First-principles data

crystal; method; ideal work of separation (W_sep) [J/m²]; smallest cross-interface atomic separation [Å]; ΔΦ (Ni3P relative to CoSn2) [eV]
I-4 Ni3P(110) on I4/mcm CoSn2(101); r²SCAN+rVV10; 2.00; 2.25; 0.46